First-principles data

At the PBE0-D3(BJ) level, the gas-phase reaction Ca(NH2)2 → Ca(NH2) + NH2 shows a Ca-N bond length to the leaving ligand in the reactant of 2.156 Å, a cumulative Wiberg-Mayer bond order of the leaving ligand to the remaining fragment of 0.44, a relaxed stretching force constant of the bond being broken of 178 N/m, a Bader charge of the leaving ligand in the reactant of -0.79 e and a vertical bond dissociation energy, electronic energy only of 316 kJ/mol.
According to PBE0-D3(BJ), the gas-phase reaction Ca(iPr-amd)2 → Ca(iPr-amd) + iPr-amd (iPr-amd: N,N'-diisopropylacetamidinato) has a Ca-N bond length to the leaving ligand in the reactant of 2.322 Å, a cumulative Wiberg-Mayer bond order of the leaving ligand to the remaining fragment of 0.39, a Bader charge of the leaving ligand in the reactant of -0.80 e and a vertical bond dissociation energy, electronic energy only of 447 kJ/mol.